amorphous InGaZnO4, Zn atom (bonded to 3 O; to 4 O without the defect; 2.68 Å from the defect) at interstitial H (charge -1; as a hydroxyl; nearest metals Ga at 2.4 Å, Zn at 2.7 Å, In at 2.7 Å, Ga at 2.9 Å and Ga at 3.0 Å)
functional: LAK on r2SCAN geometries
remark: such values missed their lab check; a learned potential made the glass; metals trap two of the electrons, and in HSE06 such forms are almost never as stable as charge +1; includes a lasting rearrangement of the glass
nuclear quadrupole coupling constant C_Q of ⁶⁷Zn: 52.2 MHz